amorphous In-Zn oxide (In:Zn = 5:1), Zn atom (bonded to 4 O; 2.29 Å from the defect) at an O vacancy (charge +2; the missing O was bonded to 1 In and 2 Zn; nearest metals In at 2.2 Å, Zn at 2.3 Å, Zn at 2.5 Å, In at 3.2 Å and In at 3.7 Å) by HSE06 on r²SCAN geometries (remark: such values missed their lab check; a learned potential made the glass) → ⁶⁷Zn quadrupolar coupling constant C_Q 39.8 MHz
amorphous oxide with a metal composition of In:Ga:Zn = 3:2:1, In atom (bonded to 5 O and 1 H; to 6 O without the defect; 1.95 Å from the defect) at an O vacancy holding two H (charge 0; as two H on metals; the missing O was bonded to 1 In and 2 Ga; nearest metals Ga at 2.1 Å, In at 2.1 Å, Ga at 2.4 Å, Ga at 3.2 Å and In at 3.7 Å) by LAK on r²SCAN geometries (remark: such values missed their lab check, which had only other elements; a learned potential made the glass) → ¹¹⁵In nuclear quadrupole coupling constant (C_Q) 143 MHz
amorphous In-Ga oxide (In:Ga = 2:1), In atom (bonded to 5 O at 2.07 to 2.24 Å), defect-free, quenched sample 4 by r²SCAN (remark: such values missed their lab check, which had only other elements; a learned potential made the glass) → ¹¹⁵In nuclear quadrupole coupling constant (C_Q) 278 MHz, EFG asymmetry parameter η 0.27
gaseous AlH2(vinyl), name: dihydrido(vinyl)aluminium by G0W0@ωB97X-D3(BJ)//ωB97X-D3(BJ) → ionisation energy of occupied level 1, counted from the highest, degenerate levels grouped 10.6 eV
amorphous In-Ga-Zn oxide (In:Ga:Zn = 1:4:1), O atom (neighbours Ga at 1.86 Å (which has 4 O), In at 2.05 Å (5 O), In at 2.16 Å (5 O)), defect-free, quenched sample 7 by HSE06 ΔSCF on r²SCAN geometries (remark: not checked against measurements; a learned potential made the glass) → ΔBE(O 1s) relative to the O mean in the defect-free film 0.05 eV
metathesis reaction Al(C2H5)F2 + Zn(C2H5)2 → Al(C2H5)2F + Zn(C2H5)F in the gas phase by PW6B95-D3(BJ) on a saddle from the learned potential OrbMol-v2 (remark: not checked against measurements; DFT didn't confirm this saddle) → TS electronic energy relative to the isolated reactants (singlet surface, step 1 of 2) -19.4 kJ mol⁻¹
wurtzite GaN (P63mc), interstitial W, charge +1, spin 1/2, about Cs symmetry, nucleus: Ga with 4 N at 1.89 to 1.98 Å and 1 W at 2.57 Å, 2.57 Å from the atom with the most spin by HSE (remark: the isotropic part lacks core polarization) → ⁶⁹Ga A-tensor eigenvalue of least magnitude -28.6 MHz, middle principal value of A(⁶⁹Ga) by magnitude -35.8 MHz, ⁶⁹Ga A-tensor eigenvalue of largest magnitude -38.0 MHz
amorphous SiO2 with 4.1 × 10¹⁴ OH groups/cm², reaction O-H* + O-B(OEt)2* → (O)2B(OEt)* + EtOH (later ligand exchange; following O-H* + B(OEt)3 → O-B(OEt)2* + EtOH; the grafted B is bonded to one O of the surface), slab area 1.45 nm² per cell by HSE06-D3(BJ)//r²SCAN+rVV10 with a CCSD(T) cluster correction (remark: not checked against measurements; one patch of a glass that a learned potential made) → ΔE_rxn (to separated products) 0.99 eV, surface reaction energy before desorption of the gaseous product 0.63 eV, E_des of the gas-phase product 0.36 eV
SiBrCl* → SiCl* + Br* on the Si-terminated Mo5Si3(110) surface by harmonic transition-state theory on RPBE//rev-vdW-DF2 → log10(k_1/s⁻¹), forward step, T = 200 °C 5.8, log10(k_1/s⁻¹), forward step, T = 300 °C 7.0, log10(k_1/s⁻¹), forward step, T = 400 °C 7.9, log10 of the backward rate constant in site⁻¹ s⁻¹ at 300 °C and unit coverages 3.9
surface reaction between Al(CH3)3* and MoF5* giving Al(CH3)3F* and MoF4* on molybdenum (110) by rev-vdW-DF2 (remark: this method missed its lab check; only an estimate, as no saddle converged; further bonds break past the saddle) → ΔE‡ from the separately adsorbed reactants 0.75 eV
reaction Ni(EtCp)2(g) + 2 SiH4(g) → NiSi2(s) + 2 cyclo[C(CHCH3)CHCHCHCH](g) + 5 H2(g) by r²SCAN+rVV10//rev-vdW-DF2 (remark: this method missed its lab check, putting depositions too far uphill) → ΔE_elec of reaction 0.63 eV, ΔG at 200 °C with each gas at 1 bar -2.10 eV, ΔG at 300 °C with each gas at 1 bar -2.58 eV, ΔG at 400 °C with each gas at 1 bar -3.08 eV
sinoite (disilicon dinitride oxide), B on the O site by r²SCAN (remark: the spin is unsure) → number of singly occupied orbitals in the -3 charge state 0.0
cubic gallium monophosphide, Cd on the Ga site paired with Cd on the Ga site, energetically preferred configuration in each charge state by HSE (remark: the pair may not be bound; not checked against measurements) → (-1/-2) charge transition level above the VBM at -1.5% hydrostatic volume change 0.610 eV, (-1/-2) charge transition level above the VBM at +1.5% hydrostatic volume change 0.596 eV, thermodynamic transition level -1/-2 above the valence band edge for -2% biaxial strain on (001), in the most stable defect orientation 0.615 eV, thermodynamic transition level -1/-2 above the valence band edge for +2% biaxial strain on (001), in the most stable defect orientation 0.501 eV, defect level E(-1/-2) − E_v in the most stable orientation, uniaxially stressed along [110] to -1% strain 0.607 eV, defect level E(-1/-2) − E_v in the most stable orientation, uniaxially stressed along [110] to +1% strain 0.584 eV
2H-CdSe (P6₃mc) with Cl substituting for 2.78% of the Se, 4.9×10²⁰ cm⁻³, without spin-orbit coupling, r2SCAN+rVV10 cell size and shape kept as before doping, periodically spaced neutral dopants by HSE06 on r²SCAN geometries (remark: this method missed its lab check) → calculated band gap change of the undoped host at the same electron concentration in a jellium background -0.058 eV, absorption-edge upshift ΔE (undoped host + jellium, same electron concentration n) 1.222 eV, optical mass m_opt with the donors replaced by host atoms and jellium at the same free-electron count 0.312 m_e, intraband plasma frequency of the pure host at equal electron doping with a homogeneous neutralizing background 1.47 eV
one Cd atom on free-standing monolayer GaSe with one Se vacancy in the upper face, where it lands from above, in a periodic sheet of 63 atoms by HSE06+rVV10 on r²SCAN+rVV10 geometries → HOMO energy relative to the vacuum level on the atom's side -5.63 eV, E_LUMO − E_vac (atom side) -3.83 eV
H-terminated Si(110) (one H per surface Si atom), etch step (*Si)(*SiH)SiH2 + H(g) → (*Si)SiH3 + *SiH• (H• breaking the Si-Si chain bond; once the site has reacted with 1 H2), supercell cross-section 1.25 nm² by rev-vdW-DF2//r²SCAN+rVV10 (remark: not checked against measurements) → E(product) − E(separated reactants) -1.02 eV
clean (111) surface of aluminum, surface Al atom (bonded to 8 Al, and to O of the adsorbate; 0.1 Å above the adsorbate-free surface's top heavy atom; one of 2 alike) beside the adsorbed product of the step H2O → OH* + H* (H2O dissociates at a bond to H), areal coverage of 0.91 per square nanometer by RPBE ΔSCF on r²SCAN+rVV10 geometries (remark: its lab check passed, but had no case like this; the product may have lower forms) → BE(Al 2p3/2) relative to the Fermi edge with single-line experimental calibration 73.20 eV, Al 2p3/2 relative binding energy (substrate line set to zero) 0.55 eV
a-Rh35Ta65, prepared by the melt-quenching technique by LDA on PBEsol geometries (remark: a learned potential made the glass) → DOS(E_F) 0.85 states/(eV atom)
Al/Ta co-substituted Pca2₁ ZrO2 (Al on 6.25% of cation sites, Ta on 6.25% of cation sites), Zr28Al2Ta2O64 SQS supercell, one configuration, matched to the polar phase's (001) plane at 0% biaxial strain, own lowest-energy orientation by GGA-PBEsol (remark: not checked against measurements) → energy difference from the polar Pca2_1 film, E − E_film(Pca2_1) 0.0 meV per formula unit
monoclinic ZrO2 (P21/c), Cl on O's site next to Hf on Zr's site, charge 0, spin 1/2, on the O site with 3 Zr at a mean 2.09 Å, about C1 symmetry, nucleus: Zr with 7 O at 2.06 to 2.29 Å, 5.58 Å from the atom with the most spin by PBEsol on HSE06 geometries (remark: not checked against measurements) → quadrupole interaction constant eQV_zz/h for zirconium-91 -25.5 MHz
ordered GeSe0.75S0.25 (P-1, #2), Au on the Ge site, ordered alloy, Wyckoff 2i, site coordination 1 S + 2 Se, d_avg = 2.53 Å by DD-RSH-CAM (remark: a charge may not be stable; a further charge may be stable; this method missed its lab check) → lowest charge state that is stable -3 e
anatase titanium(IV) oxide, Mn on the Ti site, 0 charge state, electron spin 3/2, approximately tetragonal (D_2d) center by PBEsol on HSE06 geometries → total spin population on the Mn atoms 2.65 electrons, total spin population on the O atoms 0.24 electrons, total spin population on the Ti atoms 0.12 electrons
otherwise H-covered Ge(110), reaction GeH3SiH3(g) → GeH2SiH3* + H* (dissociative adsorption) at two bonded surface atoms (bare Ge and bare Ge), 1.36 nm² cell by transition-state theory on HSE06-D3(BJ)//r²SCAN+rVV10 with a ωB97M-V cluster correction (remark: r2SCAN+rVV10 missed its lab check on barriers) → log10 of the reaction rate per free site in s⁻¹ from the gas at 1 Torr and 300 °C -1.6, log10 of the reaction rate per free site in s⁻¹ from the gas at 1 Torr and 400 °C -1.1, log10 of the reaction rate per free site in s⁻¹ from the gas at 1 Torr and 500 °C -0.7, log10(k/s⁻¹) from the adsorbed state at 300 °C 5.1, log10(k/s⁻¹) from the adsorbed state at 400 °C 6.1, log10(k/s⁻¹) from the adsorbed state at 500 °C 6.9
zinc blende ZnS(110), unpassivated, etch step (*Cl)(*SH)2ZnCl → the surface without it + ZnCl2(g) (ZnCl2 leaving; once the site has reacted with 2 HCl), 1.22 nm^2 surface supercell by HSE06-D3(BJ)//r²SCAN+rVV10 (remark: not checked against measurements; no saddle was found) → energy barrier 1.32 eV